Within r2SCAN+rVV10, beryllium- and silicon-codoped wurtzite GaN, with 4.17% and 4.17% of cation sites occupied, respectively (0 GPa, Ga44Be2Si2N48 quasirandom supercell, single configuration) is found to have an effective coordination number of Ga of 4.0, a mean bond length of Ga of 1.940 Å, an effective coordination number of Be of 3.9, a mean bond length of Be of 1.812 Å, an effective coordination number of Si of 4.0 and a mean bond length of Si of 1.775 Å.
an interfacial O vacancy in La-doped HfO2/SiO2 on Si(001) (1.0 Å into the amorphous HfO2 from interface 2, the first interface of SiO2 with HfO2, total charge 0, reaction: the O vacancy + H2 → 2 H on its cations) was studied in HSE (remark: one path at one site in one model; not checked against measurements), where its energy of the initial state relative to the neutral site alone and H2 in the gas equals 0.25 eV, its energy of the transition state relative to the neutral site alone and H2 in the gas equals 0.75 eV and its energy of the final state relative to the neutral site alone and H2 in the gas equals -0.34 eV.
The reaction Si-O + H2S → Si-SH + H-O of one molecule with one Si-O bond in phosphosilicate glass (PSG) with P:Si = 1:8 (Si32P4O74 model) (in the product structure for one 1.62 Å bond of the attacked SiO4 unit, selected for low transition-state energy, the leaving O bridging 2 Si at an angle of 132°) was studied in r2SCAN+rVV10 (remark: the glass is a bond-switching model), where its Bader charge of the attacked Si equals 3.11 e, its Bader charge of the leaving O equals -1.44 e, its Bader charge of the molecule's S equals -0.73 e and its Bader charge of the transferred H equals 0.64 e.
Within ωB97M-V/C-PCM//B3LYP-D4, HF attack on GeH2(GeH3)–OH (molecular model of germanium) in water with cleavage of the Ge–O bond (plus 3 explicit H2O, etchant conc. 1 M, proceeding associatively) (remark: this method missed its lab check; the change with temperature is unreliable) is found to have a log10 of the Eyring rate per bond in s⁻¹ (80 °C, 1 mol/L of etchant) of 0.8.
the gas-phase dissociative ionization e⁻ + VCpF → VCp + F⁺ + 2 e⁻ was studied in CCSD(T)//ωB97X-D3(BJ) (remark: not checked against measurements), where its thermochemical threshold energy at 0 K equals 24.03 eV.
Within LDA on r2SCAN+rVV10 geometries, a shorted metal-ferroelectric-metal structure of Pca2_1 Hf0.5Zr0.5O2(001) with Ti-terminated TiN(111) as top and bottom electrodes (8 cation planes, ordered alloy model, TiN in the rock-salt structure strained to fit the film, abrupt interfaces with a single polar domain, P counted from cubic fluorite, top-interface first electrode plane with its metal swapped for Ta, polarized away from the top interface) (remark: not checked against measurements; the film became distorted at an interface; the reference film became distorted at an interface) is found to have a shift of the top interface's electron barrier from the unmodified interface's of 0.03 eV.
F on O's site next to N on O's site in HfO2 (space group Pca21) (charge +1, spin 1/2, on the O site with 3 Hf at a mean 2.10 Å and the O site with 3 Hf at a mean 2.10 Å, about C1 symmetry, nucleus: N with 3 Hf at 2.10 to 2.20 Å, part of the defect and with the most spin) was studied in r2SCAN on HSE06 geometries (remark: the electron may be partly the host's own; in a test radical the isotropic part was over 25% off the all-electron value), where its isotropic ¹⁴N hyperfine coupling a equals 44.2 MHz and its axial ¹⁴N hyperfine coupling b (A∥ = a + 2b) equals 37.3 MHz.
A defect pair of a Ga vacancy defect and Al replacing Ga in wurtzite GaN (space group P6_3mc) (spin-polarized, total moment 1 μB at charge state -2 and 0 μB at charge state -3) was studied in DD-r2SCAN (remark: such barriers missed their lab check, and real ones can be far lower), where its classical capture barrier from the configuration-coordinate curves (electron capture at charge -2) equals 0.09 eV, its Marcus capture barrier (electron capture at charge -2) equals 0.12 eV and its Marcus capture barrier (hole capture at charge -3) equals 1.35 eV.
Within LDA on PBEsol geometries, randomly distributed substitutional Co on Ti sites in Si2Ti (space group Fddd) (Ti-site fraction 36%, overall site fraction 11.9/100) is found to have a density of states at the Fermi level of 0.40 states/(eV atom).
Within ωB97X-D3(BJ), the addition reaction CrO2Cl2 + NH3 → Cr(NH2O)(OH)Cl2 in the gas phase (remark: spin-contaminated) is found to have a transition-state entropy at 298 K and 1 bar (relative to the separated reactants, singlet path, step 1 of 2) of -131.6 J/(mol K) and a zero-point contribution to the transition-state enthalpy (relative to the separated reactants, singlet path, step 1 of 2) of 5.5 kJ/mol.
SiH3SiH2 on the (0001) surface of ruthenium precovered with 11.8 fluorine atoms per nm² (periodic surface cell of 1.02 square nanometres) was studied in rev-vdW-DF2 (remark: this method missed its lab check on clean surfaces; an adsorbed state may be short-lived; an adsorbate has partly split), where its change in adsorption energy from the clean surface (positive if weaker) equals 3.16 eV.
Within r2SCAN-D4/SMD//B3LYP-D4, the aqueous cleavage of the Si-O bond of Si(OH)3-OSi(CH3)3 (a cluster model of a silylated oxide or low-k film) by HF (3 further explicit waters, etchant at 1 mol/L, associative path) (remark: this method missed its lab check) is found to have a Gibbs energy barrier at 25 °C (largest rise from the reactants or any minimum reached first) of 53.6 kJ/mol and a log10 of the Eyring rate per bond in s⁻¹ (25 °C, 1 mol/L of etchant) of 3.4.
Within HISS, In on Al's site near the interface of amorphous Al2O3 on amorphous InGa3Zn2O8 (0.0 Å into the amorphous InGa3Zn2O8 from interface 2, at a site bonded to 4 O) (remark: one site in one model; a metastable level in HSE06; involves a charge at which the stack's own anions bond to each other; not converged with the cell's size; the same calculation in HSE06 missed its lab check) is found to have a transition level above valence band of amorphous InGa3Zn2O8 (+2/+1) of 1.74 eV.
zinc blende AlN with Sr on 8.33% of the cation sites and Sn on 8.33% of the cation sites (stress-free, one quasi-random Al40Sr4Sn4N48 cell) was studied in r²SCAN (remark: not checked against measurements), where its energy relative to the wurtzite phase equals 30.8 meV per formula unit.
the gas-phase conversion of MoH2(O)Cl2 to MoH3(O)Cl via protonolysis by H2 with release of HCl was studied in ωB97X-D3(BJ) (ωB97X-V for some structures), where its activation entropy at 298 K and 1 bar (from separated reactants, singlet path) equals -121.9 J/(mol K) and its zero-point contribution to the activation enthalpy (from separated reactants, singlet path) equals 12.5 kJ/mol.
Within DD-r2SCAN, vanadium replacing Mg in MgO (space group Fm-3m) (lowest formation energy configuration for each q) (remark: not checked against measurements) is found to have a relaxation volume (charge +2, Fermi level at the valence band top) of 1.6 Å³ and a relaxation volume (charge +2, Fermi level at the conduction band bottom) of 22.4 Å³.
an O vacancy holding one H in amorphous In-Nb oxide (In:Nb = 5:1) (mean over sites) was studied in HSE06 (relaxed in HSE06) (remark: a learned potential made the glass; not checked against measurements), where its reaction energy per H of filling the vacancy from H2 gas (negative if favourable) (charge 0 when empty and +1 when filled, Fermi level at the conduction band minimum) equals -0.15 eV and its reaction energy per H of filling the vacancy from H2 gas (negative if favourable) (charge +2 when empty and +1 when filled, Fermi level at the conduction band minimum) equals -0.06 eV.
An O atom (bonded to 1 Ga and 3 Zn; 2.78 Å from the defect) (the lower in coupling of 2 such) at an O vacancy holding one H (charge -1; as H on metal; the missing O was bonded to 2 Ga and 1 Zn; nearest metals Ga at 1.6 Å, Zn at 2.0 Å, Ga at 2.9 Å, Zn at 3.0 Å and Zn at 3.3 Å) in a-GaZnO (Ga:Zn = 1:5) was studied in HSE06 on r2SCAN geometries (remark: such values missed their lab check; a learned potential made the glass; metals trap two of the electrons, and in HSE06 such forms are almost never as stable as charge +1), where its quadrupole coupling C_Q of ¹⁷O equals -3.66 MHz.
A freestanding 1.19 nm (111) film of Au (space group Fm-3m) (5-atomic-layer slab, ordered H adsorption on the top side at a coverage of 6.8 × 10¹⁴ atoms/cm²) was studied in PBEsol on rescaled r2SCAN geometries, where its density of states at the Fermi level (per atom of the conductor) equals 0.300 states/(eV atom).
Within transition-state theory on r2SCAN+rVV10, the reaction O-H* + Si2Cl6 → O-Si(SiCl3)Cl2* + HCl (first ligand exchange; SiCl3 = trichlorosilyl) on AlN(10-10) with OH on every surface Al and H on every surface N, one per atom (0.93 nm² simulation cell) (remark: this method missed its lab check on barriers; a barrierless path may exist; a lower path may exist) is found to have a log10 of the rate of crossing the barrier in s⁻¹ (from the gas at 1 Torr, per free site, 100 °C) of 1.8, a log10 of the rate of crossing the barrier in s⁻¹ (from the gas at 1 Torr, per free site, 200 °C) of 1.3, a log10 of the rate of crossing the barrier in s⁻¹ (from the gas at 1 Torr, per free site, 300 °C) of 1.0, a log10 of the rate of crossing the barrier in s⁻¹ (from the gas at 1 Torr, per free site, 400 °C) of 0.8, a log10 of the rate constant of crossing the barrier in s⁻¹ (from the adsorbed state, 100 °C) of 6.3 and a log10 of the rate constant of crossing the barrier in s⁻¹ (from the adsorbed state, 200 °C) of 7.5.
Ir(acac)2* + O* → Ir(CH3C(O)CHC(CH2)O)(acac)* + OH* on Ir(100) (acac: acetylacetonate) was studied in RPBE//rev-vdW-DF2 (remark: this method puts whole depositions too far uphill), where its reaction energy (each species adsorbed separately) equals -0.47 eV.
polar o-ZrO2 co-doped with cation-site Sc (3.12%) and anion-site H (1.56%) (zero external stress, one special quasi-random Zr31ScO63H cell, domain-wall-free switching with interchange of the spacer and polar layers) was studied in HSE06 on r2SCAN+rVV10 geometries (remark: the band's highest image may be no saddle; another path to the same state is lower), where its computed band gap (at the transition state) equals 5.94 eV.
The adsorbed product of the step O-AlMeCl* + O3 → O-AlCl(CH2-OOOH)* (earlier: AlMe2Cl monomer binds at O-H and loses Me as CH4) on (0001)-oriented α-Al2O3 with its surface hydroxylated to 15.3 bridging OH per nm² (adsorbed at a surface density of 0.73 × 10¹⁴ per cm²) was studied in r2SCAN on r2SCAN+rVV10 geometries (remark: the product may have lower forms), where its shift of the vacuum level by the adsorbate (relative to the adsorbate-free surface) equals 1.30 eV.
An O atom (neighbours In at 2.10 Å (which has 4 O), In at 2.14 Å (6 O), In at 2.17 Å (5 O), In at 2.52 Å (6 O); 2.51 Å from the defect) at an O vacancy with one H 3.3 Å away (charge 0; as H on metal; the missing O was bonded to 3 In; the metals nearest to the vacant site are In at 1.6 Å, In at 2.1 Å, In at 2.4 Å, In at 3.1 Å and In at 3.8 Å) in amorphous In2O3 was studied in r²SCAN (remark: a learned potential made the glass; this form is never the stable one in HSE06), where its net s spin on the atom (in its PAW sphere) equals 0.007 electrons and its net p spin on the atom (in its PAW sphere) equals 0.056 electrons.
A defect pair of interstitial H and B replacing Si in HfO4Si (space group I4_1/amd) (charge +1, spin 1/2, about C1 symmetry, nucleus: Si with 4 O at 1.62 to 1.63 Å, 3.2 Å from the atom with the most spin) was studied in PBEsol on HSE06 geometries, where its net spin on the atom (in its Voronoi cell) equals -0.001 electrons.
Within RPBE//r2SCAN+rVV10, the etch step (*Ge)3GeBr + HF(g) → (*Ge)2GeBrF + *GeH (HF breaking the Ge-Ge back bond) on Ge(111):Br (1 Br per top Ge) (lateral cell size: 1.25 nm²) (remark: not checked against measurements) is found to have an adsorption energy before reaction (negative if bound) of 0.00 eV and a reaction energy (from the separated reactants to the product, at the best site found) of 1.68 eV.
An O atom (neighbours Ga at 1.86 Å (which has 4 O), In at 2.08 Å (5 O), In at 2.09 Å (6 O)) in amorphous phase of In-Ga-Zn-O with 2:3:1 cation stoichiometry (quenched structure 5, no defects, broadening of 1 eV, energy axis shifted so the ZnO peak matches experiment) was studied in r2SCAN with a full core hole (remark: not checked against measurements; a learned potential made the glass), where its peak cross-section of the O K-edge absorption (1st of 3 peaks) equals 0.83 Mb, its peak cross-section of the O K-edge absorption (2nd of 3 peaks) equals 0.90 Mb and its peak cross-section of the O K-edge absorption (3rd of 3 peaks) equals 0.43 Mb.
Within r²SCAN, a defect pair of interstitial F and S replacing C in 4H-CSi (4H polytype, charge +1, Cs symmetry, local vibrational mode: the only one found about its light atoms, mostly of atoms other than the defect's F, in a phonon gap) (remark: its lab check passed, but had no case like this; further local modes may be missing) is found to have a harmonic wavenumber of 709 cm-1 and a harmonic wavenumber (¹³C in place of ¹²C at a C 2.29 Å from the defect's F) of 692 cm-1.
the aqueous cleavage of the W-O bond of WO2(OH)-OWO2OH (a cluster model of WO3) by acetic acid (3 further explicit waters, etchant at 1 mol/L, a path on which the metal first binds the new group) was studied in ωB97M-V/SMD//B3LYP-D4 (remark: this method missed its lab check; includes the metal's uptake of water; the metal may hold too few waters; forms with a further bridge, which can be much lower, were left out), where its Gibbs energy of the product complex relative to the separated reactants (25 °C) equals -21.4 kJ/mol.
the gas-phase conversion of Ta(CH3)3(NH2)Cl to Ta(CH3)3(NH2)2 via protonolysis by NH3 with release of HCl was studied in ωB97X-D3(BJ), where its Ta-Cl distance (reacting bond in the first reactant) equals 2.36 Å, its Ta-Cl Mayer bond order (reacting bond in the first reactant) equals 1.04, its Hirshfeld charge on the Ta in the first reactant equals 0.71 e, its H-N distance (reacting bond in the second reactant) equals 1.01 Å and its H-N Mayer bond order (reacting bond in the second reactant) equals 1.00.
Within r2SCAN on r2SCAN+rVV10 geometries, a C atom (in CH2Zn; bonded to 2 H and Zn) of the adsorbed product of the step O-ZnMe* + H → O-Zn(CH2)* + H2 (earlier: ZnMe2 binds at O-H and loses Me as CH4) on α-cristobalite SiO2(101) surface with 4.9 single silanol groups per nm² (adsorbed at a surface density of 0.61 × 10¹⁴ per cm²) (remark: the product may have lower forms; less sure, as electrons probably drifted into a level that the hole pulls down) is found to have a Bader charge of C (with the core hole, counting its charge) of -0.89 e, a local spin moment of C (with the core hole) of 0.59 μB and an adsorbate's gain of Bader electrons with the core hole (which overstates the charge transfer) of 0.25.
Lu-doped wurtzite GaN with Lu on 33.3% of cation sites ((0001) film biaxially strained by -2%, one Ga32Lu16N48 SQS, P reversal in 48 f.u., lowest path found, path unconstrained) was studied in LDA (remark: not checked against measurements), where its switching barrier equals 78.7 meV per formula unit.